DFT (r2SCAN) predicts that the 96 O atoms in amorphous oxide with a metal composition of In:Ga:Zn = 1:3:2 (quenched, defect-free, sample ID 4) (remark: not checked against measurements; a learned potential made the glass) has an atom-to-atom spread (1σ) of the initial-state O 1s shift of 0.38 eV, a min. O 1s ΔE_B (initial state, vs. mean) of -0.70 eV and a max. initial-state O 1s BE shift (vs. the mean of these O atoms) of 0.98 eV.